Calculated properties

harmonic transition-state theory on rev-vdW-DF2 gives the decomposition of CO* into C* and O* over Mo(110) with a pre-existing adlayer of 12.5 CO/nm² (1.12 nm² cell) (remark: this method missed its lab check on clean surfaces' barriers; the barrier may be too high, as the path starts above the reactants' lowest state) a log10 of the forward rate constant in s⁻¹ (200 °C) of -4.4, a log10 of the forward rate constant in s⁻¹ (300 °C) of -1.5, a log10 of the forward rate constant in s⁻¹ (400 °C) of 0.6, a log10 of the backward rate constant in s⁻¹ (300 °C, per site at unit coverages) of -7.7 and a log10 of the reaction probability per collision from the gas (300 °C, if the layer doesn't block it) of -8.6.
HSE06 on r2SCAN geometries gives an In atom (bonded to 4 O and 1 H; to 6 O without the defect; 2.14 Å from the defect) at an O vacancy holding two H (charge 0; as two H on metals; the missing O was bonded to 4 In; nearest metals In at 2.1 Å, In at 2.2 Å, In at 2.6 Å, In at 2.6 Å and In at 3.5 Å) in amorphous indium-gallium oxide (2:1 In:Ga) (remark: such values missed their lab check, which had only other elements; a learned potential made the glass) a quadrupole coupling C_Q of ¹¹⁵In of 218 MHz.
DFT-LDA predicts that vacancy-containing SrTiO$_{3}$ perovskite (1 Ti-site and 2 O-site vacancies in 8 formula units) (lowest arrangement found, stress-free, space group P1, pseudocubic axes a ≤ b ≤ c) (remark: the same calculation in r2SCAN+rVV10 missed its lab check; the cell is polar, so this may be a frozen ferroelectric's response; omits the quantum motion that keeps real SrTiO3 non-polar) has a soft-mode frequency along a of 88 cm-1, a soft-mode frequency along b of 56 cm-1, a soft-mode frequency along c of 41 cm-1, a soft-mode share of the ionic permittivity along a of 0.41, a soft-mode share of the ionic permittivity along b of 0.20 and a soft-mode share of the ionic permittivity along c of 0.23.
DFT-LDA predicts that wurtzite GaN with As on 2.08% of the anion sites (stress-free, Ga48N47As cell) (remark: the same calculation in r2SCAN+rVV10 missed its lab check) has an optical permittivity perpendicular to c of 5.83 and an optical permittivity along c of 6.03.
r2SCAN+rVV10 predicts that zb-AlN:O (12.5% of anion sites) with compensating cation vacancies (4.17% of cation sites) (stress-free, Al46N42O6 cell) (remark: not checked against measurements) has a lattice constant a of 4.357 Å.
LAK on r2SCAN geometries predicts that a Zn atom (bonded to 4 O; 2.31 Å from the defect) at interstitial H (charge -1; as H on metal; nearest metals Zn at 1.6 Å, Zn at 1.9 Å, Zn at 2.1 Å, Zn at 2.3 Å and Zn at 3.0 Å) in a-InGaZnO (In:Ga:Zn = 2:1:3) (remark: such values missed their lab check; a learned potential made the glass; usually not the lowest form at this charge) has a quadrupole coupling C_Q of ⁶⁷Zn of -29.7 MHz.
scalar-relativistic ωB97M-V gives an isolated neutral Ti–Pb atom pair (lowest electronic state found, relative to the separate atoms) (remark: not checked against measurements; lacks spin-orbit coupling, which matters here) an interaction energy (1 Å apart) of 191.7 eV, an interaction energy (1.1 Å apart) of 128.1 eV, an interaction energy (1.2 Å apart) of 86.50 eV, an interaction energy (1.3 Å apart) of 58.61 eV, an interaction energy (1.4 Å apart) of 39.79 eV and an interaction energy (1.5 Å apart) of 26.75 eV.
r2SCAN-D4//ωB97X-D3(BJ) gives the gas-phase ion-pair formation e⁻ + Zn(OH)(hfac) → Zn(OH)⁺ + hfac⁻ + e⁻ (hfac: hexafluoroacetylacetonato) (remark: not checked against measurements) a thermochemical threshold energy at 0 K of 9.04 eV.
PBE0-D3(BJ)//ωB97X-D3(BJ) predicts that the process ZnClI(g) + e⁻ → ZnI(g) + Cl⁺(g) + 2e⁻ (remark: not checked against measurements) has a thermochemical threshold energy at 0 K of 17.22 eV.
scalar-relativistic MP2 gives an isolated neutral N–Br atom pair (lowest electronic state found, relative to the separate atoms) (remark: not checked against measurements) an interaction energy (0.125 Å apart) of 11491.2 eV, an interaction energy (0.15 Å apart) of 8270.3 eV, an interaction energy (0.2 Å apart) of 4750.0 eV, an interaction energy (0.25 Å apart) of 3046.2 eV, an interaction energy (0.4 Å apart) of 990.8 eV and an interaction energy (0.45 Å apart) of 713.1 eV.
LAK on r2SCAN geometries gives an O atom (bonded to 1 In and 2 Ga; to 3 Ga without the defect; 3.95 Å from the defect) at interstitial H (charge -1; as H on metal; nearest metals Ga at 1.8 Å, In at 2.0 Å, In at 2.7 Å, In at 3.1 Å and In at 3.4 Å) in amorphous indium-gallium oxide (1:1 In:Ga) (remark: such values missed their lab check; a learned potential made the glass; usually not the lowest form at this charge; includes a lasting rearrangement of the glass; the sign means little, as η is near 1) a quadrupole coupling C_Q of ¹⁷O of 4.33 MHz.
LAK + Boltzmann transport with a constant mean free path gives Pt2ZrIn (space group Fm-3m) (r2SCAN structure) (remark: not checked against measurements; the lattice has imaginary phonons at 295 K in one or more functionals) a transverse orbital magnetoresistance Δρ/ρ (averaged over three axes, with field times mean free path at 100 T nm) of 1.5 %, a transverse orbital magnetoresistance Δρ/ρ (averaged over three axes, with field times mean free path at 1000 T nm) of 46 %, a longitudinal orbital magnetoresistance Δρ/ρ (averaged over three axes, with field times mean free path at 100 T nm) of 0.92 % and a longitudinal orbital magnetoresistance Δρ/ρ (averaged over three axes, with field times mean free path at 1000 T nm) of 18 %.
DFT (r2SCAN) gives a pair made of N replacing C and a C antisite on the Si site (N$_{\mathrm{C}}$–C$_{\mathrm{Si}}$) in 4H-SiC (space group P6$_{3}$mc) (4H polytype, charge +1, Cs symmetry, atom: the defect's N, with 3 Si as neighbours) an on-site force constant (stiffest axis, with all other atoms held) of 29.1 eV/Å², an on-site force constant (middle axis, with all other atoms held) of 28.2 eV/Å² and an on-site force constant (softest axis, with all other atoms held) of 10.5 eV/Å².
RPBE on r2SCAN geometries predicts that the recoil ejection of W from the surface of W(110) without adsorbates (kick along the outward normal to the W atom, which has 10 W-W bonds to the surface and is outermost, 0.85 nm² cell at 0 K) (remark: the same calculation in r2SCAN missed its lab check on differences between elements' cohesive energies; the free atom's calculated spin isn't the real one's) has a frozen-atom removal energy (to take neutral W far away with every atom frozen) of 9.48 eV.
transition-state theory on r2SCAN+rVV10 gives HfCl4 adsorbed on a full inhibitor layer of acetylacetone (enol) (bound by Hacac → C5H7O2* + ½ H2; 2.7 per nm²) on clean (111) facet of Cu (1.48 nm² cell) (remark: not checked against measurements; the inhibitors move aside, over an unknown barrier; with estimated vibrations) a Arrhenius activation energy of molecular desorption (250 °C) of 2.09 eV, a log10 of the prefactor of molecular desorption in s⁻¹ (250 °C) of 16.8, a log10 of the rate constant of molecular desorption in s⁻¹ (150 °C) of -8.1, a log10 of the rate constant of molecular desorption in s⁻¹ (250 °C) of -3.3 and a log10 of the rate constant of molecular desorption in s⁻¹ (350 °C) of -0.1.
DFT (PBEsol) predicts that BAs (space group F$\bar{4}$3m) (in tension along [100], other stresses relaxed) (remark: the same calculation in r2SCAN missed its lab check) has an ideal tensile strength (first peak of the true stress) of 50.8 GPa.
RPBE//rev-vdW-DF2 gives the reaction RhO(Cp)* → Rh(Cp)* + O* on Rh(111) an activation barrier from the adsorbed reactant of 0.10 eV.
DFT (r2SCAN) gives a Ga atom (bonded to 4 O; 3.48 Å from the defect) at interstitial H (charge -1; as H on metal; nearest metals Ga at 1.6 Å, Ga at 2.4 Å, Ga at 2.9 Å, Ga at 3.0 Å and Zn at 3.1 Å) in amorphous gallium-zinc oxide (5:1 Ga:Zn) (remark: not checked against measurements; a learned potential made the glass; usually not the lowest form at this charge; without the cell's charged background, about 0.2 eV higher per unit of positive charge; with the core hole its sign may differ) an initial-state Ga 1s binding-energy shift (relative to its element's mean in the defect-free film) of 0.23 eV and an initial-state Ga 1s binding-energy shift (relative to the same atom without the defect) of -0.08 eV.
a mean-field microkinetic model on optB88-vdW//rev-vdW-DF2 (worse than guessing on published processes) gives RuAl-on-RuAl(100) thermal ALD (Al-terminated starting surface, Ru₃(CO)₁₂ pulse, then AlCl₃ pulse, then H₂ pulse) (doses: 10 Pa for 2 s then 100 Pa for 10 s then 100 Pa for 10 s, with 5 s purges) (remark: this model missed its lab check; growth from the precursor alone may be false; the model has no sink for the precursor's carbon, so any that stays limits growth; no growth of RuAl, with solid Al2O3 favoured; that may be false, as this functional puts deposition too far uphill) a net Al growth per cycle (300 °C) of 0.00 atoms/nm² and a net Ru growth per cycle (300 °C) of 0.00 atoms/nm².
HSE06 on r2SCAN geometries predicts that an O atom (bonded to 3 In and 1 Zn; 2.67 Å from the defect) at an O vacancy holding one H (charge +1; as H on metal; the missing O was bonded to 1 In and 3 Zn; nearest metals Zn at 1.8 Å, In at 2.1 Å, Zn at 2.4 Å, Zn at 2.4 Å and In at 3.6 Å) in a-InGaZnO (In:Ga:Zn = 5:1:6) (remark: such values missed their lab check; a learned potential made the glass; the sign means little, as η is near 1) has a quadrupole coupling C_Q of ¹⁷O of 1.45 MHz.
detailed balance with unit sticking on rev-vdW-DF2 gives CHCCHCCHCHO adsorbed on Ru(0001) (remark: this method missed its lab check on binding energies) a log10 of the desorption rate constant in s⁻¹ (200 °C) of -47.2, a log10 of the desorption rate constant in s⁻¹ (300 °C) of -35.2 and a log10 of the desorption rate constant in s⁻¹ (400 °C) of -26.8.
r2SCAN+rVV10 with HSE06 band edges predicts that Fe replacing Ga (Fe$_{\mathrm{Ga}}$) in GaSb-I (remark: an unsure finite-size correction; spin-orbit coupling matters here, and is left out; less sure for a partly filled d or f shell; this method missed its lab check) has a transition level above valence band (0/-1) of 0.31 eV and a transition level below conduction band (0/-1) of 0.57 eV.
r2SCAN+rVV10 predicts that In-doped layered hexagonal GaN (33.3% of cation sites, layers held flat) (stress-free, one quasi-random Ga32In16N48 cell) has a volume per cation site of 24.70 Å³ and a c/a ratio of 1.404.
harmonic transition-state theory on r2SCAN+rVV10//rev-vdW-DF2 predicts that the step from cyclo[CCCH$_{2}$CH$_{2}$CCHCH$_{2}$CH$_{2}$]* and O* (initial state) to cyclo[CCCH$_{2}$CH$_{2}$CHCCH$_{2}$CH]* and OH* (final state) on the Ir(211) facet (remark: the same calculation in rev-vdW-DF2 missed its lab check on barriers; the barrier may be too low, as DFT didn't follow the whole path) has a log10 of the forward rate constant in s⁻¹ (200 °C, per site at unit coverages) of -9.3, a log10 of the forward rate constant in s⁻¹ (300 °C, per site at unit coverages) of -5.4, a log10 of the forward rate constant in s⁻¹ (400 °C, per site at unit coverages) of -2.6 and a log10 of the backward rate constant in s⁻¹ (300 °C, per site at unit coverages) of -5.8.